Calculated properties

| Crystal | System | Functional | Remark | Interatomic distance between bonded Mo and H atoms [angstrom] | Minimum bond distance r_min(Mo–Mo) [angstrom] | d_max(Mo–Mo) [angstrom] | Length of the Mo-C bond to the adsorbed species [angstrom] | Length of the Mo-Pt bond to the adsorbed species [angstrom] |
|---|---|---|---|---|---|---|---|---|
| Mo(110) (clean surface) | surface Mo atom (bonded to H and 10 Mo, and to C and Pt of the adsorbate; 0.1 Å above the adsorbate-free surface's top heavy atom; one of 2 alike) beside intact adsorbed Pt(MeCp)Me3, areal coverage of 0.89 per square nanometer | r2SCAN+rVV10 | partly dissociated, with a bond stretched by over 18% | 2.03 | 2.72 | 3.20 | 2.50 | 2.99 |